First-principles data

With HSE06, we obtain for interstitial O near the interface of amorphous SiO2 on amorphous InGaZnO4 (model 2) (in amorphous InGaZnO4, 1.1 Å from interface 2, coordinated by 2 In and 1 Zn in charge state +2 and by 2 In and 1 Zn in charge state -2) (remark: one site in one model; shallow levels aren't counted; the defect moves or rebonds away from this site) a q(E_F = E_VBM), a-InGaZnO4 of 2 e and an equilibrium defect charge in the n-type limit, E_F = E_C of amorphous InGaZnO4 of -2 e. With PBE0-D3(BJ)//ωB97X-D3(BJ), we obtain for the gas-phase dissociative ionization e⁻ + ZnMe(SMe) → Zn(SMe)⁺ + CH3 + 2 e⁻ (remark: not checked against measurements) a reaction threshold energy from thermochemistry at 0 K of 10.78 eV. With r2SCAN+rVV10, we obtain for HfO2(-111) (monoclinic, initially bare) after O → S substitution at 0.8 nm⁻² (surface unit cell of 1.31 nm²) an E_VBM − E_vac for the upper half of the slab of -6.93 eV and a conduction band minimum of the slab's upper half relative to vacuum of -2.64 eV. Calculations on zb-AlN:In with In on 25% of cation sites (σ = 0, single SQS configuration, Al36In12N48) with LDA (remark: not checked against measurements) yield a relative energy with respect to the wurtzite phase of 29.0 meV per formula unit.